Computed values

Compound  Symmetry  System  Theory  Result
monoclinic Al2Ge2O7  C2/c  temperature: 300, mass of: Al, mass: 65.4  Boltzmann equation in r2SCAN, with Al's mass set to 65.4  directionally averaged κ_L at 300 K from the r2SCAN phonon BTE with one element's mass altered 11.78 W/m·K; lattice thermal conductivity along the most conductive direction at 300 K (BTE, r2SCAN, atomic mass of one element changed) 12.20 W/m·K; lattice thermal conductivity along the least conductive direction at 300 K (BTE, r2SCAN, one element's atomic mass modified) 11.18 W/m·K; ratio of κ_ph along the most conductive direction to that along the least conductive at 300 K with one element assigned a different mass (Boltzmann transport, r²SCAN meta-GGA) 1.09; direction-averaged κ_L at 300 K without isotope scattering (r2SCAN phonon BTE, modified atomic mass for one element) 11.88 W/m·K; average phonon linewidth-to-frequency ratio at 300 K from the r2SCAN Boltzmann transport equation with the mass of one element modified 1.39 %
Ti2SiC MAX phase  -  -  anisotropic Eliashberg theory in r2SCAN  superconducting transition temperature from anisotropic Eliashberg theory in r2SCAN, including any correction for spin-orbit coupling 0.7 K
hexagonal Th7Te12  P-6  (11-20) face  r2SCAN+rVV10  surface energy per unit area 0.7 J m⁻²
LiLuW2O8  P2/c  -  HSE  calculated electronic band gap 5.1 eV